Simulation summary

## (110) TaCrO<sub>4</sub> surface (I4<sub>1</sub>md), 7.0-Å-thick slab
PBEsol results
surface energy γ: 1.3 J m⁻²

## SiO<sub>2</sub> (P6<sub>3</sub>22), neutral O vacancy (site 2 of 2), cell size N<sub>atoms</sub> = 36
HSEsol results
calculated largest spacing between adjacent energy levels near the Fermi level: 6.747 eV
calculated occupied-unoccupied gap: 6.747 eV
experiment: undoped SiO2 (quartz, P3121): band gap 9.0 eV (approximate)

## ZnHgCdS<sub>3</sub> (P3m1)
MACE-MPA-0 (machine-learned potential) results
modulus of rigidity (Hill average): 17.96 GPa
polycrystalline Young's modulus (Hill): 48.44 GPa
second-order elastic constant C<sub>11</sub>: 80.32 GPa
second-order elastic constant C<sub>12</sub>: 37.56 GPa
second-order elastic constant C<sub>13</sub>: 36.87 GPa
second-order elastic constant C<sub>33</sub>: 99.48 GPa

## Hf<sub>3</sub>S<sub>5</sub>Te, nanosheet
PBE results
remark: doubtful
E<sub>vac</sub> − E<sub>CBM</sub>: 4.9 eV

## Ru<sub>2</sub>LuSi<sub>2</sub> (I4/mmm), substitutional In on the Si site, 1-in-10 replacement
optB88-vdW results
D(E) averaged from about 0.4 eV below to about 0.4 eV above E<sub>F</sub>: 0.507 states/eV per atom

## Ge2PBr, Te substituting for Br in a sheet, 25% Te
PBE results
out-of-plane distance between the outermost atoms: 8.650 Å
average nearest-neighbor distance at the 2-coordinate dopant site: 2.671 Å
per-atom area change ΔA/A<sub>0</sub>: 2.716 %

## LiBiO3 (R-3c), (11-20) surface, 8.2 Å film
r2SCAN results
ionization energy: 7.6 eV

## SnTa<sub>3</sub> (Pm-3n), neutral Ta vacancy, Sn-rich limit, 32-atom supercell
PBE results
remark: doubtful: it includes the strain energy of another functional's geometry
defect formation enthalpy ΔH<sub>f</sub>: 1.7 eV